DFT results

According to HSE06, NiAs-type BaO (P63/mmc) (at 12 GPa) (remark: doubtful: two programs disagree under PBEsol) has a hole effective mass (harmonic mean over directions) of 0.961 m₀.

At the GGA-PBEsol level, Ba2LuO3F (P4/nmm) shows a hole effective mass (harmonic mean over directions) of 1.373 m₀.